Computed values

formula & space group & system & functional & vacuum work function [eV] \\
\hline
Zr3Zn11 & Immm & (123) surface & r²SCAN & 4.34 \\